DFT results

At the HSE level, KIrSe2 (space group R-3m) shows a calculated minimum direct band gap of 2.12 eV.
At the HSE level, monoclinic LiLaO(OH)2 (space group P21, #4) shows a calculated minimum direct band gap of 5.54 eV, a ρ_calc of 4.05 g cm⁻³ and an energy above the lowest-energy combination of other phases of 25 meV per atom.
According to HSE, orthorhombic Tl2GeCl4 (space group Aea2, #41) has a calculated minimum direct band gap of 3.81 eV.
At the HSE level, orthorhombic Ac2SiO4Se (space group Pbcm, #57) shows a calculated minimum direct band gap of 3.75 eV, a calculated Eg^SOC of 3.71 eV, a ρ_calc of 7.40 g cm⁻³ and an energy above the lowest-energy combination of other phases of -31 meV per atom.
According to HSE, monoclinic BiSn2Se3Br (space group Cm, #8) has a calculated minimum direct band gap of 1.02 eV.
According to HSE, TlCuTiTe3 (space group P21/m) has a calculated minimum direct band gap of 0.62 eV.
At the HSE level, tetragonal Sr(PF6)Cl (space group P4/nmm, #129) shows a calculated minimum direct band gap of 7.47 eV.
At the HSE level, BaGeP2S6 (space group Pc) shows a calculated minimum direct band gap of 3.57 eV.
According to HSE, orthorhombic BaCuScTe3 (space group Cmcm, #63) has a calculated minimum direct band gap of 1.26 eV.
At the HSE level, rhombohedral Sn2SeI2 (space group R-3m, #166) shows a calculated minimum direct band gap of 1.11 eV.
According to HSE, orthorhombic In2Te3Se2 (space group Cmc21, #36) has a calculated minimum direct band gap of 1.58 eV.
According to r2SCAN+rVV10, I-Cu2WSe4 has a calculated minimum direct band gap of 1.59 eV.
According to HSE, orthorhombic TlCaI3 (space group Cmcm, #63) has a calculated minimum direct band gap of 4.25 eV.
At the HSE level, trigonal NiHfS2 (space group P3m1, #156) shows a calculated minimum direct band gap of 1.23 eV.
At the HSE level, CaSnTe2 (space group R-3m) shows a calculated minimum direct band gap of 1.52 eV.
At the HSE level, monoclinic YAuCl6 (space group C2, #5) shows a calculated minimum direct band gap of 2.28 eV.